DFT results

Ta₂Ni₃ (#129), (100) facet, 6.3 Å film | PET-OMat-S (machine-learned potential) | surface energy 2.81 J/m2
TiPt₈ (#139), (100) facet, 16.6 Å film | PET-OMAD-S (machine-learned potential) | surface energy 2.35 J/m2
Pd2Ni (Immm), (001) surface, 12.2 Å film | SOGGA (remark: doubtful: it includes the strain energy of another functional's geometry) | surface energy 2.20 J/m2
VMo₃Ga₂C₂ (#156), (112̄0) facet, 7.5 Å film | SG4 (remark: doubtful: it includes the strain energy of another functional's geometry) | surface energy 2.70 J/m2
Zr₄PtSi (#124), (101) facet, 8.3 Å film | mBEEF (remark: doubtful: it includes the strain energy of another functional's geometry) | surface energy 1.80 J/m2
Ni2CuAl2 (P3m1), (11-20) surface, 4.0 Å film | DFT (PBEsol) | surface energy 1.75 J/m2
Al₅P₂As₂Sb (#8), (010) facet, 4.0 Å film | optB86b-vdW (remark: doubtful: it includes the strain energy of another functional's geometry) | surface energy 0.76 J/m2
IrCoNiAl₃ (#38), (010) facet, 8.2 Å film | r2SCAN meta-GGA | surface energy 2.00 J/m2
Sc2Rh4ZnSn (R-3m), (10-10) surface, 3.8 Å film | DFT (PBEsol) | surface energy 1.96 J/m2
InSn₂ (#139), (001) facet, 22.1 Å film | HSE06 hybrid DFT (remark: doubtful: it includes the strain energy of another functional's geometry) | surface energy 0.40 J/m2
Na₂CdTiO₄ (#82), (100) facet, 12.7 Å film | r²SCAN+D3(BJ)-ATM | surface energy 1.04 J/m2
Y₃Sc₂InN₆ (#65), (010) facet, 14.2 Å film | r2SCAN meta-GGA | surface energy 1.13 J/m2
W₂Ga₂Al₇ (#12), (010) facet, 4.1 Å film | r2SCAN meta-GGA | surface energy 1.52 J/m2
Sc₄FeBi (#15), (010) facet, 12.4 Å film | optB88-vdW (remark: doubtful: it includes the strain energy of another functional's geometry) | surface energy 0.80 J/m2
Sc3Se (I-4), (110) surface, 7.8 Å film | HISS (remark: doubtful: it includes the strain energy of another functional's geometry) | surface energy 1.03 J/m2
Zr₃RuRh₂ (#164), (101̄0) facet, 15.9 Å film | r2SCAN meta-GGA | surface energy 1.77 J/m2
Cd5S3Te2 (Imm2), (100) surface, 8.6 Å film | PET-OMat-S (machine-learned potential) | surface energy 0.23 J/m2
Ag₅Al (#189), (101̄0) facet, 4.3 Å film | HSEsol (remark: doubtful: it includes the strain energy of another functional's geometry) | surface energy 1.10 J/m2
L21 ScPd₂Al, (110) facet, 8.9 Å film | r²SCAN+SOC (remark: doubtful: it includes the strain energy of another functional's geometry) | surface energy 1.36 J/m2
NdAlH₆ (#166), (112̄0) facet, 15.7 Å film | PBEsol+SOC (remark: doubtful) | surface energy 0.51 J/m2
Sn₆AsTe₃S₂ (#12), (010) facet, 19.1 Å film | HSE06 hybrid DFT (remark: doubtful: it includes the strain energy of another functional's geometry) | surface energy 0.16 J/m2
Ba₂Pt₂In (#15), (010) facet, 6.2 Å film | r²SCAN+SOC (remark: doubtful: it includes the strain energy of another functional's geometry) | surface energy 0.76 J/m2
Sr₂Pt₂In (#15), (010) facet, 5.9 Å film | vdW-DF2 (remark: doubtful: it includes the strain energy of another functional's geometry) | surface energy 1.01 J/m2
Y₂Sb (#129), (100) facet, 4.4 Å film | DFT (PBEsol) | surface energy 1.08 J/m2